Computed values

Compound; Space group; Case; Functional; Remark; Result
monoclinic HfO₂; P2₁/c; niobium-lutetium pair (NbHf–LuHf), charge +1, spin 1/2, about C1 symmetry, nucleus: O with 3 Hf at 2.06 to 2.16 Å, 2.65 Å from the atom with the most spin; hybrid DFT (HSE06); -; "Fermi contact hyperfine coupling a_iso of ¹⁷O -12.0 MHz; ¹⁷O anisotropic HFCC A_aniso (A∥ = A_iso + 2A_aniso) -12.3 MHz; net unpaired spin inside the atomic Voronoi polyhedron 0.071 electrons; site-projected net spin of s character (PAW sphere) 0.002 electrons; p-orbital spin population in the atom's PAW sphere 0.064 electrons"
O-vacancy defect near the interface between GeO₂ and Ge(111); -; 1.4 Å deep in the a-GeO₂ layer measured from interface 1, bonded to 2 Ge; hybrid DFT (HSE06); one site in one model; "total spin magnetisation in charge state +2 0.00 Bohr magnetons; minimum germanium–germanium separation across the vacancy in the +2 charge state 5.38 Å"
monoclinic Ga₂O₃; -; chlorine interstitial (Clᵢ); hybrid DFT (HSE06); -; nearest-neighbor Cl-O distance (charge state +3) 1.52 Å
clean Co(0001); -; "band of the symmetric Co-F stretch of F bonded to two Co and Mo (mixed with the Mo-F stretch of F bonded to two Co and Mo; 2 modes per cell) at the reacting site after the step MoF6 → MoF5* + F*, cell area 0.8 nm²"; r2SCAN+rVV10; "such values missed their lab check in r2SCAN+rVV10; the product may have lower forms"; intensity-weighted average harmonic wavenumber 364 1/cm
a Ge dangling bond (backed by two Si and one Ge) near the interface of SiO2 on relaxed Si0.5Ge0.5(001); -; 0.9 Å into the Si0.5Ge0.5 from interface 1, total charge 0, reaction: Ge• + H2S → Ge-SH + H; RPBE; "one path at one site in one model; the released atom ends up bonded, not free; the top is that of the reactants' approach, before the bond breaks; not checked against measurements"; "barrier for the forward reaction 0.61 eV; reverse reaction barrier 0.28 eV"
migration of atomic oxygen into the Ru(101̄5) stepped surface; -; θ_O = 4.9 nm⁻² (5 atoms/cell), least-bound adatom, IS: lowest on-surface minimum, FS: lowest subsurface minimum at depth ≤ 2.15 Å, rest of the adlayer still adsorbed; r2SCAN+rVV10 + harmonic transition-state theory on rescaled rev-vdW-DF2 geometries and vibrations; not checked against measurements; "decimal logarithm of the rate constant k in reciprocal seconds at 200 °C -10.8; decimal logarithm of the rate constant k in reciprocal seconds at 300 °C -6.7; decimal logarithm of the rate constant k in reciprocal seconds at 400 °C -3.7"
initially bare, fully dehydroxylated (siloxane-bridged) α-quartz SiO₂(0001) after loss of 2.8 O/nm² and uptake of 2 Cl per O lost; -; reaction O(surface) + 2 HCl(g) → 2 Cl(surface) + H2O(g), 1.44 nm² surface cell; r2SCAN+rVV10; "not checked against measurements; a rebuilt layer, which a real surface needn't reach"; "average reaction energy from zero to this coverage -0.42 eV; average reaction energy from 1.4 per nm² to this coverage -0.95 eV"
Al(CH₃)ClF* dissociation to Al(CH₃)F* + Cl* on the (110) face of Al-terminated D0₂₃ (ZrAl3-type) ZrAl₃; -; -; optB88-vdW//rev-vdW-DF2; this method puts whole depositions too far uphill; surface reaction energy ΔE, each adsorbate in its own cell 0.07 eV
m-ZrO₂; -; fluorine-chlorine pair (Fᵢ–Cl_O), charge +1, spin 1/2, on the O site with 3 Zr at a mean 2.09 Å, about C1 symmetry, nucleus: Zr with 7 O at 2.06 to 2.26 Å, 2.26 Å from the atom with the most spin; PBEsol on HSE06 geometries; "this charge is never the stable one; the isotropic part lacks core polarization"; ⁹¹Zr anisotropic hyperfine coupling constant b (A∥ = a + 2b) 0.31 MHz
the product complex of the gas-phase ligand exchange WH(CH3)5 + SiH4 → WH2(CH3)4 + SiH3CH3; -; singlet; PW6B95-D3(BJ)//ωB97X-D3(BJ); not checked against measurements; H_rel (298 K, separated reactants as zero) -109.1 kJ mol⁻¹
amorphous In-Zn-O with In:Zn = 1:2; -; "O atom (bonded to 2 In and 2 Zn; 3.20 Å from the defect) at an O vacancy with one H 2.9 Å away (charge -1; as H on metal; the missing O was bonded to 4 Zn; the metals nearest to the vacant site are Zn at 1.5 Å, Zn at 1.6 Å, Zn at 1.8 Å, Zn at 2.3 Å and Zn at 3.2 Å)"; LAK on r2SCAN geometries; "such values missed their lab check; a learned potential made the glass; it may ionize in a larger cell; metals trap two of the electrons, and in HSE06 such forms are almost never as stable as charge +1; the sign means little, as η is near 1"; ¹⁷O quadrupole coupling C_Q (eQV_zz/h) -2.32 MHz
Ni1 Si2; Fm3̄m; fluorine interstitial migration; r2SCAN+rVV10 + harmonic transition-state theory on rescaled r2SCAN geometries and vibrations; "not checked against measurements; most of the impurity would be trapped at vacancies, so a measured diffusivity would be lower"; "log10 of the diffusion coefficient in m²/s at 100 °C -19.8; log10 of the diffusion coefficient in m²/s at 400 °C -13.8; log10 of the diffusion coefficient in m²/s at 800 °C -10.9; activation energy for diffusion from the Arrhenius slope at 400 °C 1.01 eV; log10 of the diffusion pre-exponential factor D_0 (m²/s) at 400 °C -6.2"
RuTi; Pm-3m; F migration by the interstitial mechanism, under 1 bar each of HF and H2, as if the solution stayed dilute and no compound formed; r2SCAN+rVV10 + harmonic transition-state theory on rescaled r2SCAN geometries and vibrations; not checked against measurements; "log₁₀ of the permeability Φ (atoms m⁻¹ s⁻¹) at 100 °C -37.1; log₁₀ of the permeability Φ (atoms m⁻¹ s⁻¹) at 400 °C -12.8; log₁₀ of the permeability Φ (atoms m⁻¹ s⁻¹) at 800 °C -1.4"
amorphous In-Ga-Zn oxide (In:Ga:Zn = 1:4:1); -; "O atom (bonded to 2 Ga and 1 Zn; 3.04 Å from the defect) at an O vacancy (charge 0; the missing O was bonded to 1 In, 2 Ga and 1 Zn; nearest metals Ga at 1.5 Å, Zn at 1.8 Å, In at 2.3 Å, Ga at 2.8 Å and Zn at 3.1 Å)"; DFT (r2SCAN); "such values missed their lab check; a learned potential made the glass"; "¹⁷O quadrupole coupling C_Q (eQV_zz/h) 5.42 MHz; EFG asymmetry parameter η 0.46"
bare (100)-oriented silicon surface with asymmetric dimers in a primitive (2×2) pattern; -; "Mo atom (in ClMoO2; bonded to 2 O and Cl, and to Si of the surface) of reacted MoO2Cl2 (split into ClMoO2 (on Si) and Cl (on Si)), coverage = 0.85/nm2"; PBEsol ΔSCF on r2SCAN+rVV10 geometries; "its lab check passed, but had no case like this; its calibration, in a metal, may not carry over; other products may be lower; less sure, as electrons probably drifted into a level that the hole pulls down; about the mean of a spin-split line; less sure for a transition metal in a compound"; Mo 3d5/2 binding energy (referenced to the vacuum level of the adsorbate-free surface, calibrated to one measured line) 234.13 eV
amorphous In-Zn-O with In:Zn = 5:1; -; "O atom (bonded to 4 In; 3.04 Å from the defect) at an O vacancy (charge +2; the missing O was bonded to 3 In; nearest metals In at 2.2 Å, In at 2.4 Å, In at 2.7 Å, Zn at 2.9 Å and In at 3.4 Å)"; DFT (r2SCAN); "not checked against measurements; a learned potential made the glass; without the cell's charged background, about 0.2 eV higher per unit of positive charge; with the core hole its sign may differ"; "O 1s BE shift (initial state only) vs. mean O BE of the defect-free film 0.66 eV; initial-state O 1s core-level binding energy shift relative to the same atom in the defect-free structure 0.20 eV"
an extra O atom in amorphous Hf41Si11N48; -; mean over cells, without zero-point energy; RPBE on rescaled r2SCAN geometries; "not checked against measurements; an unconverged hop may be higher; the glass itself settled at a saddle, which makes this unsure; a most stable site has a host atom moved to another place, and a lower one may have been missed; for H in metallic glasses such barriers are mostly above the measured ones; a learned potential made the glass"; energy barrier to diffusion E_diff 2.47 eV
surface reaction cyclo[CCH(O)CH₂CH₂CCHCH₂CH₂](ads) → cyclo[CCCH₂CH₂CCH(O)CH₂CH₂](ads) + H(ads) on Ir(100); -; -; r2SCAN+rVV10//rev-vdW-DF2; the same calculation in rev-vdW-DF2 missed its lab check; E_TS − E_IS, with the adsorbed reactant as initial state 0.16 eV
bixbyite Y₂O₃; -; nitrogen-calcium pair (NO–CaY), C1-symmetric defect with net charge +2; HSE06 at r2SCAN's lattice; -; N–O bond length at the defect 1.250 Å
Ga vacancy near the Al₂O₃/As-terminated In₀.₅Ga₀.₅As(001) interface; -; depth 8.4 Å in In₀.₅Ga₀.₅As from interface 2, the lower (001) In₀.₅Ga₀.₅As face, As-terminated, in contact with Al₂O₃, bonded to 4 As; hybrid DFT (HSE06); "one site in one model; the defect moves or rebonds away from this site"; "total spin magnetisation in charge state +1 0.00 Bohr magnetons; minimum arsenic–arsenic separation across the vacancy in the +1 charge state 2.47 Å"
Ga3AlP4; P-43m; interstitial Mg, an ordered alloy; DD-RSH-CAM; -; "nearest-neighbor Mg-P distance (charge state +2) 2.42 Å; nearest-neighbor Mg-P distance (charge state 0) 2.36 Å"
anatase TiO2 with 1 Zn for Ti and 1 interstitial Zn in 16 formula units; -; lowest arrangement found, stress-free, space group Pmm2, the ideal anatase cell's axes a ≤ b, single domain at 0 K and fixed strain; DFT (LDA); "the same calculation in r2SCAN+rVV10 missed its lab check; functionals give different space groups; the cell is polar, so this may be a frozen ferroelectric's response"; "average total (electronic + ionic) dielectric constant 59.5; zero-frequency relative permittivity along a 90.8; static dielectric tensor component ε_bb 61.8; total (ionic + electronic) dielectric constant in the c direction 26.0"
amorphous In-Ga-Zn oxide (In:Ga:Zn = 1:2:1); -; "O atom (neighbours Ga at 1.85 Å (which has 3 O), Ga at 1.91 Å (4 O), Ga at 2.04 Å (5 O); 2.05 Å from the defect) at an O vacancy with one H 2.0 Å away (charge 0; as H on metal; the missing O was bonded to 2 Ga and 1 Zn; the metals nearest to the vacant site are Ga at 1.6 Å, Zn at 2.1 Å, Ga at 2.3 Å, Ga at 3.1 Å and Zn at 3.1 Å)"; LAK on r2SCAN geometries; "a learned potential made the glass; this form is never the stable one in HSE06"; "spin-up minus spin-down s-electron count in the atomic PAW sphere 0.004 electrons; p-orbital spin population in the atom's PAW sphere 0.045 electrons"
In₂O₃:Ce (Ia-3, [Ce] = 9.5×10²⁰ cm⁻³, 3.12% of In sites); -; neutral dopant in a periodic supercell, site coordinated by 6 O, undoped r2SCAN lattice parameters, site symmetry 2, without SOC; TASK on r2SCAN geometries; "not checked against measurements; another form is close in energy, and other methods may prefer it; dopant states pin the Fermi level, so the carrier count is an estimate"; "valence-band shift ΔE_v relative to the undoped crystal, aligned at the host cores -0.039 eV; band-unfolding weight of the VBM state 96 %; percentage contribution of cerium to the valence band maximum (VBM) 0.5 %; VBM exchange splitting ΔE_ex (minority − majority) 0.000 eV; host-core-aligned shift of the conduction band minimum (CBM) with doping 0.083 eV; unfolded weight at the conduction band edge E_c 95 %"